crystal	space group	system	method	remark	result
reaction Mo(N(CH3)2)2(NH3)* → Mo(HN(CH3)2)(N(CH3)2)(NH2)* on Mo/N-terminated β-Mo2N(001)	-	-	harmonic transition-state theory on rev-vdW-DF2	this method missed its lab check on barriers; close to its periodic image, so may depend on the cell's size; further bonds break past the saddle	log₁₀ of the forward rate constant k_f (s⁻¹) at 200 °C 0.5; log₁₀ of the forward rate constant k_f (s⁻¹) at 300 °C 2.6; log₁₀ of the forward rate constant k_f (s⁻¹) at 400 °C 4.1; log10 of the reverse rate coefficient in s⁻¹ at 300 °C 2.7
monoclinic HfO₂	P2₁/c, no. 14	arsenic replacing oxygen, on the O site with 3 Hf neighbours at a mean 2.08 Å, net spin 1 μB at charge +2 and 0 μB at charge +1, in a metastable form at charge +1	DD-r2SCAN	it has rearranged away from the named sites; one charge is never the lowest (negative U)	ε(2+/+) − E_v 3.19 eV; E_c − ε(2+/+) 3.39 eV
monoclinic (P21/c) HfO2 with Ce on 9.38% of the cation sites	-	stress-free, one quasi-random Hf29Ce3O64 cell	r2SCAN+rVV10	-	monoclinic cell angle 99.0 °; volume/cation 35.07 Å3
Nb(110) with 0.8 Cl/nm² on the terrace	-	etch step *NbO + *Cl → NbOCl(g) (the Nb is an adatom, and takes Cl from the terrace), 1.23 nm² cell	RPBE//r2SCAN+rVV10	not checked against measurements; its electronic state is in doubt; the open-shell product is less sure	reaction energy to the separated products 4.11 eV
Cu self-diffusion along the Σ3 (112)[1-10] symmetric tilt grain boundary in fcc Cu	-	-	DFT (PBEsol)	the same calculation in r2SCAN missed its lab check	E_m(V_Cu) along [11̄0] 0.39 eV; E_m(V_Cu) along [111̄] 0.69 eV; Cu self-interstitial migration energy along [11̄0] 0.39 eV; Cu self-interstitial migration energy along [111̄] 0.42 eV
amorphous oxide with a metal composition of In:Ga:Zn = 2:1:2	-	28 In atoms, defect-free, quenched sample 1	LAK on r2SCAN geometries	such values missed their lab check, which had only other elements; a learned potential made the glass	¹¹⁵In C_Q magnitude averaged over all sites 206 MHz; average absolute nuclear quadrupole coupling constant (C_Q) of ¹¹⁵In for the 16 sites with 5-fold oxygen coordination 209 MHz; average absolute nuclear quadrupole coupling constant (C_Q) of ¹¹⁵In for the 9 sites with 6-fold oxygen coordination 201 MHz
rutile GeO2	P42/mnm	Cl on O's site	DD-RSH-CAM	a further charge may be stable; this method missed its lab check	most positive thermodynamically stable charge state 1 e; lowest charge state that is stable 0.00 e
polar orthorhombic (Pca21) Hf0.5Zr0.5O2 with Be on 3.12% of the cation sites and compensating vacancies on 1.56% of the O sites	-	(001) film at +2% biaxial strain, one quasi-random Zr16Hf15BeO63 cell, single domain, axis 1 the long one and 3 along the polarization as counted from fluorite	DFT (r2SCAN)	not checked against measurements	e33 piezoelectric coefficient -1.88 C/m2; e31 piezoelectric coefficient -3.15 C/m2; e32 piezoelectric coefficient -1.89 C/m2; e15 piezoelectric coefficient -0.56 C/m2; e24 piezoelectric coefficient 0.45 C/m2
the gas-phase ion-pair formation e⁻ + W(NH2)3 → W(NH2)2⁺ + NH2⁻ + e⁻	-	-	PBE0-D3(BJ)//ωB97X-D3(BJ)	not checked against measurements	thermochemical threshold at 0 K 10.02 eV
Cr on Mo's site in free-standing monolayer 2H-MoTe2	-	-	r2SCAN+rVV10 + SOC	such values missed their lab check	acceptor ionization energy (0/−) 0.89 eV; E_c − ε(0/−) 0.15 eV; ε(0/-1) − E_vac -4.06 eV; ε(−/2−) − E_v 1.52 eV; E_c − ε(−/2−) -0.48 eV; ε(-1/-2) − E_vac -3.42 eV
Re(0001) with 8.6 O/nm² on the terrace	-	etch step *ReO + *O → ReO2(g) (the Re is an adatom, and takes O from the terrace), 1.05 nm² cell	r2SCAN+rVV10	not checked against measurements; a structure isn't fully relaxed	ΔE_rxn (to adsorbed products) 0.44 eV
Ir	Fm-3m	free-standing 1.77 nm thick (110) film, 13 atomic layers, 300 K, current along [001]	PBEsol + non-self-consistent spin-orbit coupling on rescaled r2SCAN geometries	not checked against measurements	width-normalised Sharvin conductance G_Sh/W 23.4 G₀/nm; ballistic conductance normalised to cross-sectional area 1.03 ×10¹⁵ S/m²; per-area ballistic conductance ratio (G/A)/(G/A)_bulk 0.529; CRTA conductivity divided by the bulk value at identical τ 0.269
Si(111) with a full top-site H termination (one H per top Si atom) after adsorbing 5.2 H per nm²	-	1.15 nm² cell	r2SCAN+rVV10	a rebuilt layer, which a real surface needn't reach	pre-modification mean Bader charge of surface Si that becomes bonded to 1 added H 0.51 e; q_Si from Bader analysis, averaged over surface Si with 1 bonded added H, after modification 1.19 e; pre-modification average Si–Si back-bond distance (bonds that remain unbroken) at surface Si sites that bind 1 added H 2.349 Å; average length of the unbroken Si–Si back bonds after surface modification, for surface Si atoms with 1 added H attached 2.338 Å
Si₂Ti	Fddd, no. 70	vacancy-assisted silver migration, on Ti's site, paired with a vacancy of Ti, axes a < b < c	DFT (r2SCAN)	-	silver Bader net charge in the minimum-energy state -0.30 e; Ag magnetic moment in the lowest-energy configuration 0.0 Bohr magnetons; relaxation volume in the lowest-energy state 0.9 Å3; shortest Ag-Si distance in the lowest-energy state 2.60 Å; shortest Ag-Ti distance in the lowest-energy state 3.18 Å
gaseous Ni(CNMe)	-	name: (methyl isocyanide)nickel	r2SCAN-D4//ωB97X-D3(BJ)	not checked against measurements	adiabatic IE 6.60 eV
fragmentation of gaseous NCl₃⁺ to NCl₂⁺ and a neutral Cl atom	-	-	ωB97M-V//ωB97X-D3(BJ)	not checked against measurements	energy change on dissociation at 0 K 1.96 eV
Ne–Y pair (neutral atoms, isolated)	-	lowest electronic state found, head-on collision, by centre-of-mass energy	scalar-relativistic PBE0	not checked against measurements	apsis of the collision at 1000 eV 0.4643 Å; apsis of the collision at 3000 eV 0.3031 Å
loss of H⁺ from the neutral complex [ZrF(OH)₃(H₂O)₂] to give [ZrF(OH)₄(H₂O)]⁻ in water	-	-	r2SCAN-D4/SMD//B3LYP-D4 with no outer waters and a literature proton hydration energy	the same calculation in ωB97M-V/SMD missed its lab check; the method's mean absolute error on like measurements is 4.0 log units	acid dissociation exponent at 25 °C 9.3
ring opening of adsorbed cyclo[C(C)CCCHCHCH] to CCCHCHCHCC* on Ru(101̄5)	-	-	r2SCAN+rVV10//rev-vdW-DF2	not checked against measurements	reaction energy relative to isolated adsorbed species, without coadsorbate interactions 0.17 eV
a-SiO₂ surface at a coverage of 4.1 OH/nm²	-	band of the antisymmetric Si-O stretch of O bonded to two Si (the lower in wavenumber of 2 such; one mode per cell) at the reacting site after the step O-H* + O-SiCl3* → (O)2SiCl2* + HCl (earlier: SiCl4 binds at O-H and loses Cl as HCl), 1.5 nm² cell	rev-vdW-DF2	not checked against measurements; one small patch, and a learned potential made the glass; the product may have lower forms	absolute IR intensity A per cell (E-field perpendicular to the surface) 140 km/mol
Si₃₂P₄O₇₄ supercell representing PSG with Si/P = 8	-	one H2 molecule, at one cell's bottleneck, in a ring of 6 Si and 6 O atoms, centred 2.15 Å from the nearest atom of the undisturbed glass, closest contact H to O 2.25 Å	transition-state theory on r2SCAN+rVV10	not checked against measurements; the glass is a bond-switching model; uncertain by an order of magnitude or more; a real film may be far more permeable	log_10 of the 25 °C dilute-gas permeability through that cell, expressed in mol s⁻¹ m⁻¹ Pa⁻¹ -22.3; log_10 of the 200 °C dilute-gas permeability through that cell, expressed in mol s⁻¹ m⁻¹ Pa⁻¹ -19.0; log_10 of the 400 °C dilute-gas permeability through that cell, expressed in mol s⁻¹ m⁻¹ Pa⁻¹ -17.4; log_10 of the 900 °C dilute-gas permeability through that cell, expressed in mol s⁻¹ m⁻¹ Pa⁻¹ -15.5
amorphous In-Zn oxide (In:Zn = 1:3)	-	In atom (bonded to 5 O; 3.67 Å from the defect) at an O vacancy (charge +2; the missing O was bonded to 1 In and 3 Zn; nearest metals Zn at 2.0 Å, Zn at 2.3 Å, In at 2.6 Å, Zn at 2.7 Å and Zn at 3.3 Å)	LAK on r2SCAN geometries	such values missed their lab check, which had only other elements; a learned potential made the glass	¹¹⁵In nuclear quadrupole coupling constant (C_Q) 214 MHz
Hacac adsorbed on Al/Sc-terminated Al3Sc(111)	-	Hacac: acetylacetone (enol)	rev-vdW-DF2	this method missed its lab check	energy of adsorption (negative = exothermic) -1.65 eV; formation energy relative to CH₄(g), H₂O(g) and H₂(g) 3.65 eV
F-covered AlN(101̄0) at a coverage of 4.3 F atoms/nm², starting from the clean surface	-	0.93 nm² cell	r2SCAN+rVV10	a rebuilt layer, which a real surface needn't reach	vacuum-referenced VBM of the slab's upper half -5.65 eV; LUMO energy of the top half of the slab with respect to the vacuum level -3.93 eV